[r²SCAN+D3(BJ)] LiAsF4 in C2/m: lowest optical phonon at the zone centre (negative if imaginary) = -292.1 cm⁻¹
[PBEsol+D3] Al2GaN2P in P2_1, uniaxial strain ∥ [100]: +1% (remark: doubtful): electron effective mass = 0.23 electron masses
[PBEsol] InAlN2 in P3m1, -1% uniaxial strain along [0001]: volume = 12.8 Å³ per atom
[r2SCAN] Y2LuLaO6 in Pm, uniaxial strain ∥ [010]: -2%: volume = 14.1 Å³ per atom
[GLLB-SC] Hf2CdMgO6 in R3, shear strain of +2.25% between the [0001] and [11-20] directions: calculated band gap = 6.23 eV
[CHGNet 0.3.0+D3(BJ) (machine-learned potential)] Al5InN6 in P3m1, at 20 gigapascals: volume = 10.2 Å³ per atom
[PBE] Cu2Br3 in R-3c: magnetic moment = 0.20 μB per atom
[PBEsol] Mg2Sb3AsO12 in Cmm2: volume = 10.9 Å³ per atom